| formula | space group | theory | calculated band-gap energy [eV] |
|---|---|---|---|
| ThTeCl2 | No. 36 | HSE06 hybrid DFT | 2.40 |
| CuZn2GaSe4 | P-42m | r2SCANh | 1.41 |
| BaThTeO6 | No. 188 | HSE06 hybrid DFT | 4.06 |
| WSe3Br6 | P-1 | r2SCAN+rVV10 | 0.10 |
| KPb3(B3O6)(SO4)2 | No. 143 | DD-r2SCANH with spin-orbit coupling | 6.50 |
| InTaO3 | Pm-3m | HSE06 hybrid DFT | 0.41 |
| Rb2PdBrF3 | No. 38 | HSE06 hybrid DFT | 2.99 |
| Mn2AsCl | No. 164 | r2SCAN+U+rVV10 | 0.00 |